First-principles data

Task: estimate the PBE result for ZrVSi2 (space group Pmmm).
Answer: density of states N(E) averaged over approximately E_F ± 0.2 eV 0.760 states/eV per atom and mean magnitude of the group velocity on the Fermi surface 3.615 10⁵ m/s

Task: estimate the PBE result for orthorhombic CHfN2Ti2 (space group Immm, #71).
Answer: theoretical VBM–CBM gap 0.00 eV